orthorhombic ZnVO3 (space group #63) / PBE+U / volume per atom: 14 Å³/atom
orthorhombic RbCuO2 (space group #63) / r2SCAN+rVV10 / density: 3.98 g/cm³ / decomposition energy ΔE_d (compound minus competing phases): -61 meV atom⁻¹ / cohesive energy (E_coh): 3.82 eV per atom
monoclinic BeBO2Br (space group #4) / HSE06 / calculated min. direct gap: 4.42 eV
cubic potassium aluminate / r2SCAN / net magnetic moment μ: 0.0 μB per atom